| Formula | Space group | Theory | ΔHf [eV per atom] |
|---|---|---|---|
| C7Pt2Ta8 | P-3m1 | r²SCAN | -0.65 |